Calculated properties

1. RbK2LaBr6 (R3): DFT (r2SCAN) a 8.216 angstrom, lattice parameter c 21.41 angstrom